DFT results

r2SCAN+rVV10 predicts that bare m-ZrO2(001) + 16.8 HF(ads)/nm² in a rearranged geometry (1.07 nm² surface cell) (remark: a rebuilt layer, which a real surface needn't reach) has a pre-modification mean Bader charge of surface O that becomes bonded to 1 added H of -1.32 e, a Q_Bader (mean, after modification) of surface O bonded to 1 added H of -1.30 e, an initial mean bond distance to back-bonded Zr neighbors, intact bonds, for surface O that takes up 1 added H of 2.166 Å and an average backbond length to Zr after the modification for surface O bound to 1 of the added H (intact backbonds only) of 2.180 Å. DFT-HSE06 gives C occupying one Si site near the interface between (11-20)-oriented 4H-SiC and its SiO2 overlayer (0.6 Å deep in the a-SiO2 layer measured from interface 2, bonded to 1 C and 3 O) (remark: one site in one model; this method missed its lab check; includes rebonding) a mass-weighted distortion ΔQ (+2/0) of 6.7 amu^½ Å. DFT-PBEsol gives the band of the O-H stretch of OH bonded to Hf (one mode per cell) at the reacting site before the step O-H* + SiCl4 → O-SiCl3* + HCl on hydroxylated (-111) face of monoclinic-phase HfO2 with singly coordinated OH at 2.3 nm⁻² and bridging OH at 2.3 nm⁻² (cell area 1.3 nm²) (remark: such values missed their lab check in r2SCAN+rVV10) a harmonic wavenumber of 3704 cm^-1. LAK on r2SCAN geometries predicts that an O atom (bonded to 2 Ga; 3.73 Å from the defect) at interstitial H (charge -1; as a hydroxyl; nearest metals Ga at 2.4 Å, Ga at 2.5 Å, Ga at 2.8 Å, Ga at 3.0 Å and Ga at 3.2 Å) in amorphous Ga-Zn oxide (Ga:Zn = 5:1) (remark: such values missed their lab check; a learned potential made the glass; metals trap two of the electrons; includes a lasting rearrangement of the glass) has a nuclear quadrupole coupling constant C_Q of ¹⁷O of 4.13 MHz. DFT-HSE06 gives interstitial Si near the interface of SiO2 on Si(001) (model 3) (4.2 Å into amorphous SiO2 from interface 1, bonded to 4 O at charge +2 and to 3 O + 1 Si at charge 0) (remark: one site in one model; the defect moves or rebonds away from this site; this method missed its lab check) a +1/0 trap level above the silicon valence band edge of 0.08 eV, a (+1/0) charge transition level below the CBM of Si of 1.04 eV, a (+1/0) charge transition level above the VBM of amorphous SiO2 of 3.77 eV and a separation between the amorphous SiO2 conduction-band edge and the +1/0 trap level, EC − Et of 3.70 eV. RPBE on r2SCAN+rVV10 geometries gives a polar Pca2_1 Hf0.5Zr0.5O2(001) slab between the Ti faces of two TiN(111) electrodes shorted together (8 cation planes thick, ordered alloy, rock-salt TiN strained to fit the film, abrupt single-domain model, polarization counted from cubic fluorite, polarized from bottom to top, with one added O atom between cation planes 6 and 7 from the bottom, one per 79 Å², neutral cell) (remark: not checked against measurements; the film became distorted at an interface) an uncorrected formation energy of the extra O referenced to O2 at 0 K of -3.90 eV. PBEsol ΔSCF on r2SCAN+rVV10 geometries gives an O atom (bonded to Ti of the surface) of adsorbed atomic O on NH-terminated TiN(111) (1 ML of NH on the sites of the next N layer) (coverage 1.08 × 10¹⁴ cm⁻²) (remark: its lab check passed, but had no case like this; an idealized termination; a bond of the surface opens) an O 1s BE (vs. EF, one-point calibration to experiment) of 529.17 eV. HSE06 on r2SCAN geometries gives an O atom (bonded to 2 In and 1 Zn; to 2 In, 1 Ga and 1 Zn without the defect; 2.80 Å from the defect) at an O vacancy (charge +2; the missing O was bonded to 3 In and 1 Zn; nearest metals Zn at 2.4 Å, In at 2.4 Å, In at 2.5 Å, In at 2.7 Å and In at 2.9 Å) in amorphous 1:3:6 indium-gallium-zinc oxide (remark: such values missed their lab check; a learned potential made the glass; includes a lasting rearrangement of the glass) a nuclear quadrupole coupling constant C_Q of ¹⁷O of 3.89 MHz. DD-RSH-CAM predicts that a beryllium substitutional on magnesium (Be(Mg)) in ordered Mg0.75Cd0.25Te (P-43m, cubic) (ordered phase of the alloy) has a r_min(Be–Te), charge state q = +2 of 2.39 Å and a Be off-site displacement, q = +2 of 0.39 Å. PBEsol + non-self-consistent spin-orbit coupling on rescaled r2SCAN geometries gives a free-standing 4.94 nm thick (110) film of W (Im-3m) (22 atomic layers) a density of states at the Fermi level of 0.477 states/(eV atom). rev-vdW-DF2//r2SCAN+rVV10 predicts that the reaction Si-H* + AlH3(NMe3) → Si-AlH2(NMe3)* + H2 (ligand exchange on a hydrogen-ended surface) on Si(100)-(2×1), with one H on each dimer atom (1.18 nm² cell) (remark: not checked against measurements; includes a rearrangement after desorption) has an E_des of the gas-phase product of -0.10 eV. LAK on r2SCAN geometries predicts that an In atom (neighbours O at 2.05, 2.06, 2.10, 2.27 and 2.30 Å; nearest metal Ga at 2.90 Å; 3.81 Å from the defect) at an O vacancy (charge +1; the missing O was bonded to 1 In and 2 Ga; nearest metals Ga at 1.6 Å, In at 2.1 Å, Ga at 2.8 Å, In at 3.4 Å and Ga at 3.5 Å) in amorphous In-Ga-O with In:Ga = 1:1 (remark: a learned potential made the glass) has a s-orbital spin population in the atom's PAW sphere of 0.003 electrons, an on-site p spin magnetisation within the PAW radius of 0.001 electrons and an atomic d spin population ρd within the PAW radius of 0.000 electrons. LC-ωPBE-D3(BJ)/SMD//B3LYP-D4 with no outer waters predicts that the aqueous conversion of [Co(C2H7NO)2(H2O)2]³⁺ (octahedral, singlet, ligand bound by 2 alcohol OH and 2 amine N, protonated at coordinated alcohol O ×2) to [Co(C2H7NO)2(H2O)4]³⁺ (octahedral, singlet, ligand bound by 2 amine N, protonated at alcohol O ×2) (balanced by liquid water; ligand, in any protonation state: ethanolamine) (remark: not checked against measurements) has a standard ΔG at 25 °C of 50.1 kJ mol⁻¹. RPBE on r2SCAN geometries gives the recoil ejection of F from the surface of (101) surface of α-cristobalite SiO2 bearing 4.9 single silanols per nm², with 4.9 HF per nm² added (kick along the outward normal to the F atom, which has no covalent bonds to the surface and lies 1.97 Å below the highest atom, 1.63 nm² cell at 0 K) (remark: not checked against measurements; it's an ion on the surface but leaves neutral, so this includes moving an electron) an E_removal (neutral F to infinite separation, unrelaxed) of 6.69 eV. HSE06 (relaxed in HSE06) + transition-state theory with r2SCAN prefactors gives hydrogen-occupied oxygen vacancy (one H) in a-In-Hf-Zn-O, metal atomic ratio In:Hf:Zn = 3:1:2 (averaged over sites) (remark: a learned potential made the glass; not checked against measurements) a log10 hopping rate [s⁻¹], metal-bound H to OH, lowest-Ea hop, charge state +1, 100 °C of -4.1, a log10 hopping rate [s⁻¹], metal-bound H to OH, lowest-Ea hop, charge state +1, 250 °C of 0.9 and a log10 hopping rate [s⁻¹], metal-bound H to OH, lowest-Ea hop, charge state +1, 400 °C of 3.7. DFT-r2SCAN gives an O atom (bonded to 2 In and 1 Ga; 3.90 Å from the defect) at interstitial H (charge -1; as a hydroxyl; nearest metals In at 2.3 Å, In at 2.4 Å, In at 2.7 Å, In at 2.9 Å and In at 2.9 Å) in amorphous In-Ga oxide (In:Ga = 3:1) (remark: not checked against measurements; a learned potential made the glass; metals trap two of the electrons, and in HSE06 such forms are almost never as stable as charge +1; without the cell's charged background, about 0.2 eV higher per unit of positive charge; with the core hole its sign may differ) an initial-state O 1s binding energy relative to the average for oxygen in the defect-free film of -0.15 eV and an initial-state O 1s core-level shift (CLS) from the same atom's binding energy in the pristine structure of -0.23 eV. RPBE gives F diffusion along the coincidence interface of Ir(111) with Ta-terminated WC-type TaN(0001) (matched at 16:13 surface cells, rotated by 13.9°, TaN strained by 2.7% and 2.7%) (remark: the same calculation in r2SCAN missed its lab check; an idealized interface; metastable, as the host can rebuild around the defect) a ΔE(F_Ir–V_Ir) vs. the lowest-energy F configuration there of 1.58 eV. DD-PBE0 on HSE06 geometries predicts that a vanadium substitutional on silicon in sinoite (N2OSi2) (charge -2, spin 3/2, about C1 symmetry, nucleus: N with 2 Si at 1.65 Å and 1 V at 2.05 Å, 2.05 Å from the atom with the most spin) has a ¹⁴N isotropic hyperfine coupling constant of -3.16 MHz, a ¹⁴N dipolar HFCC A_dip (A∥ = A_iso + 2A_dip) of 0.28 MHz, a ¹⁴N NQCC of 1.32 MHz and a net spin within the atom's Voronoi cell of 0.056 electrons. ωB97M-V//ωB97X-D3(BJ) gives the protolysis reaction IrCl3(g) + HN(CH3)2(g) → Ir(N(CH3)2)Cl2(g) + HCl(g) (remark: this method missed its lab check on activation energies; strong spin-orbit coupling is left out) an enthalpy of activation at 298 K (triplet pathway, from separated reactants) of -29.4 kJ mol⁻¹. ωB97M(2) with measured sublimation enthalpies and rev-vdW-DF2's formation energy of the solid gives the reaction ScI3(g) + 5/4 Si2H6(g) → ScSi(s) + 3/2 SiI2(g) + 15/4 H2(g) (remark: the same calculation in ωB97M-V missed its lab check) an enthalpy change of the reaction at 298 K of 1.98 eV. HISS gives an yttrium substitutional on calcium (Y(Ca)) in alpha-CaF2 (M_tot = 1 μ_B at q = 0, M_tot = 0 μ_B at q = -1, metastable state at q = -1) (remark: one charge is never the lowest (negative U); one charge would lose its carrier to a band; from an extrapolated curve; such barriers missed their lab check, and real ones can be far lower) a Marcus barrier for electron capture in charge state 0 of 0.36 eV. DFT-r2SCAN gives GaN (space group P63mc) doped with 2.7×10²¹ cm⁻³ Ca (6.25% of the Ga sublattice) (neutral dopants in a periodic supercell, undoped r2SCAN lattice parameters, without SOC) (remark: not checked against measurements; one dopant per cell can't show mixed charge states) a free carriers per dopant in the host bands of 0.00. DFT-PBEsol gives a substitutional germanium atom (Ge(Fe)) in bcc Fe (remark: the same calculation in RPBE missed its lab check) a relaxation volume ΔV_rel of 2.1 Å3, a strain derivative of the formation energy under tensile biaxial strain in the (110) plane of -37 meV/% and a slope of defect formation energy vs. axial tensile strain, uniaxial stress in the [100] direction of -9 meV/%. DD-PBE0 on HSE06 geometries gives Al on Si's site in ZrSiO4 (I41/amd) (charge 0, spin 1/2, about Cs symmetry, nucleus: Si with 4 O at 1.62 to 1.64 Å, 3.98 Å from the atom with the most spin) (remark: a lower, rearranged state exists; the isotropic part lacks core polarization) an isotropic ²⁹Si hyperfine parameter A_iso of 1.14 MHz and an axial spin-dipolar term b of the ²⁹Si A-tensor (A∥ = a_iso + 2b) of -0.21 MHz.